Calculated properties

| crystal | space group | case | method | remark | result |
|---|---|---|---|---|---|
| CsSe2V | C2/c, no. 15 | - | PBEsol | - | volume 32 Å³ per atom |
| VRuFePt | Pmmm | Au substituting for Pt, 1 in 8 | MACE-MPA-0 (machine-learned potential) | - | substitution energy 1.3 eV |
| Cs2InCl5 | I4mm | Tl substituting for In, 1 in 4 | DD-r²SCANH | - | theoretical widest gap near the Fermi level 5.803 eV; theoretical gap between filled and empty levels 5.803 eV |
| La4LiO12Ti3 | P-1, no. 2 | neutral La(Ti) center (site 2 of 3), 40-atom cell | r2SCAN | doubtful | net spin moment of the cell 0.349 μB |
| Cd3MgSeTe3 | Amm2, no. 38 | - | r2SCAN | - | lattice constant a 4.553 Å; lattice constant b 9.091 Å; lattice constant c 12.83 Å |
| C6GeSi5Sn2 | R3m, no. 160 | - | MS0 | - | density of states within about 0.4 eV of the Fermi level 0.088 states/eV per atom |
| SrPdBi2O6 | R3 | Pt substituting for Pd, 1 in 4 | r²SCAN+D3(BJ)-ATM | doubtful: the cells may differ in a second way, such as a distortion that only some of them made, so their differences needn't come from the stated change | substitution energy -0.6 eV |
| NaAcTe2 | - | (11-20) film, about 9 Å thick ({110} on the underlying cubic axes), with Bi for the outermost Ac | r2SCAN | - | electron affinity 3.8 eV |